{"formula": "wurtzite GaN", "sg": "P63mc", "case": "Cd on Ga's site next to a vacancy of Ga, net spin 2 μB at charge -2 and 1 μB at charge -3", "xc": "DD-r2SCAN", "remark": "the pair isn't bound at some charges; such values missed their lab check", "emission linewidth at 0 K for electron capture by the -2 charge state [eV]": 0.43, "PL band width W(0 K) for hole capture by the -3 state [eV]": 0.37}
{"formula": "Ge4Se3S", "sg": "P-1", "case": "Sb on Ge's site, an ordered alloy, on the 2i site with 1 S + 2 Se neighbours at a mean 2.53 Å", "xc": "DD-RSH-CAM", "remark": "this method missed its lab check", "highest stable charge state [e]": 1, "lowest stable charge state [e]": -1}